Computed values

When Si substituting for Co at the Σ3 (112)[1-10] symmetric tilt grain boundary in fluorite CoSi2 (substituting for Co 2.0 Å from the boundary plane, one antisite atom per 1.04 nm²) is calculated with DFT-r2SCAN (remark: not checked against measurements), the impurity segregation energy with respect to a substitutional lattice site in bulk CoSi2 (negative if bound) is 0.49 eV.